DFT results

## GaNaTe2 (space group Fdd2, orthorhombic)
r2SCAN+rVV10 results
D_calc: 4.62 g/cm³
cohesive energy of the solid: 2.98 eV per atom

## InLaSrS4 (space group Pnma, orthorhombic)
r2SCAN+rVV10 results
D_calc: 4.62 g/cm³
E_hull (compound itself excluded from the hull): 27 meV atom⁻¹
cohesive energy of the solid: 4.91 eV per atom

## ThY6CaC10 (space group Pm, monoclinic)
r2SCAN results
D_calc: 5.19 g/cm³
E_hull (compound itself excluded from the hull): 34 meV atom⁻¹
cohesive energy of the solid: 6.46 eV per atom

## VCuLi2S4 (space group I-42m, tetragonal)
r2SCAN results
D_calc: 2.76 g/cm³
E_hull (compound itself excluded from the hull): 53 meV atom⁻¹
cohesive energy of the solid: 3.97 eV per atom